Simulation summary

At the PBEsol level, tetragonal HfTi₂N₃ (I4/mmm) (remark: without LO-TO splitting) shows a highest-frequency Γ mode without LO–TO splitting of 621 cm^-1.